Simulation summary

| Crystal | Symmetry | Theory | Result | measured |
|---|---|---|---|---|
| Mg4CdZnN4 | No. 65 | r2SCAN | mass density 3.31 g/cm^3; decomposition energy (negative if stable) 67 meV/atom; atomization energy per atom 3.43 eV per atom | - |
| Cr2O3F | P21 | r2SCAN+U | largest local moment 2.15 μ_B; magnetization 0.98 T; abs((N_↑ − N_↓)/(N_↑ + N_↓)) at EF 100 %; min(E_non-FM) − EFM 48 meV per magnetic atom | - |
| Ti2TcAu | Fm-3m | r2SCAN | volume per atom 15.7 Å³ per atom | - |
| Ge2Si2BiAs5 | No. 164 | HSE06 | computed smallest direct gap 0.82 eV | - |
| KTlH4 | I41/a | r2SCAN | magnetization M 0.00 μ_B/atom | - |
| TlBiGeS4 | No. 14 | r2SCAN+rVV10 | magnetization M 0.00 μ_B/atom | - |
| AcCu3Mn4O12 | No. 204 | r2SCAN | largest local moment 2.75 μ_B; magnetization 0.59 T; abs((N_↑ − N_↓)/(N_↑ + N_↓)) at EF 100 %; min(E_non-FM) − EFM 41 meV per magnetic atom | - |
| YGa2Ge2 | No. 166 | r2SCAN | magnetization M 0.00 μ_B/atom | - |
| KAuSe | No. 63 | HSE06+D3 | ΔEf -0.77 eV per atom | - |
| TiCoRhSn | No. 216 | r2SCAN | largest local moment 1.65 μ_B; magnetization 0.39 T; abs((N_↑ − N_↓)/(N_↑ + N_↓)) at EF 100 %; min(E_non-FM) − EFM 25.4 meV per magnetic atom | - |
| Cs2AgBi | Cmcm | r2SCAN+rVV10 | ΔEf -0.33 eV per atom | - |
| PdGa2I8 | C2/m | rev-vdW-DF2 | mass density 4.90 g/cm^3; decomposition energy (negative if stable) 7 meV/atom | - |
| RbPbO2 | No. 166 | r2SCAN | mass density 7.40 g/cm^3; decomposition energy (negative if stable) 146 meV/atom; atomization energy per atom 3.50 eV per atom; N(EF) 0.51 per eV per atom | - |
| Cu3PSeS3 | No. 31 | r2SCAN | electronic contribution to the dielectric constant from r2SCAN 9.30 | - |
| PdICl | P-1 | r2SCAN+rVV10 | mass density 5.21 g/cm^3; decomposition energy (negative if stable) 43 meV/atom; atomization energy per atom 2.85 eV per atom | - |
| Nb3Co6Ga2Si | Immm | r2SCAN | volume per atom 12.8 Å³ per atom | - |
| TlNi4S4 | No. 65 | PBE | computed bandgap 0.00 eV | - |
| BaFeSiO4 | No. 6 | r2SCAN+U | volume per atom 15.0 Å³ per atom | - |
| Sc2PbN | No. 194 | r2SCAN | ΔEf -1.33 eV per atom | - |
| CaBeO2 | No. 152 | HSE06 | computed smallest direct gap 7.08 eV | - |
| Ta4BeSi | No. 125 | PBE | ΔEf -0.46 eV per atom | - |
| Hf5Au3Si | No. 193 | the learned potential PET-MAD, at its own relaxed structure and not DFT's | volume V after geometry optimisation with a machine-learned force field 19.14 Å³ per atom; E_f (MLIP energies, MLIP-relaxed geometries) -0.531 eV per atom; ΔE_MLIP vs. competing phases (all phases MLIP-relaxed) 104 meV/atom | - |
| TlFe2Se2 | No. 139 | r2SCAN | largest local moment 3.22 μ_B; magnetization 0.75 T; abs((N_↑ − N_↓)/(N_↑ + N_↓)) at EF 93 %; min(E_non-FM) − EFM 7 meV per magnetic atom | - |
| VMo3H4 | P63/mmc | r2SCAN | shear elastic modulus 98 GPa; Young's modulus 259 GPa | - |
| dirubidium hexafluoromanganate | No. 186 | r2SCAN+U+rVV10 | ΔEf -2.95 eV per atom | - |
| Hg2B6O11 | P1 | PBE | ΔEf -1.94 eV per atom | - |
| Ra2SrI6 | No. 164 | r2SCAN+rVV10 | volume per atom 47.2 Å³ per atom | - |
| Na4Pt4AgSn | No. 5 | r2SCAN | computed bandgap 0.00 eV | - |
| Zr2S3 | No. 194 | r2SCAN+rVV10 | mass density 4.38 g/cm^3; atomization energy per atom 6.00 eV per atom; N(EF) 0.182 per eV per atom | Zr2S3 (cubic): density = 4.29 g/cm³ (theoretical density) |
| BaPdO2 | No. 123 | HSE06 | ΔEf -1.63 eV per atom | - |
| Lu3Zn11 | No. 71 | r2SCAN | volume per atom 16.7 Å³ per atom | - |
| RbTiCuAs2 | No. 119 | r2SCAN | mass density 4.77 g/cm^3; decomposition energy (negative if stable) -106 meV/atom; atomization energy per atom 3.77 eV per atom | - |